Simulation summary

rev-vdW-DF2//r2SCAN+rVV10 run on OH-covered a-InGaZnO4 with 6.9 OH nm⁻², reaction O-SnMe(NMe2)2* + H2O → O-SnMe(NMe2)(OH)* + HNMe2 (co-reactant's ligand exchange; following O-H* + SnMe(NMe2)3 → O-SnMe(NMe2)2* + HNMe2; the grafted Sn is bonded to two O of the surface), 1.16 nm² cell (remark: r2SCAN+rVV10 missed its lab check on barriers; a higher saddle may lie on the way; one patch of a glass that a learned potential made) finished: activation barrier (from the adsorbed state) = 0.56 eV, transition-state energy (relative to the separated reactants) = -0.31 eV, reverse barrier (from the adsorbed products) = 0.50 eV, overall barrier (largest rise from any state to a later one, desorption included) = 0.56 eV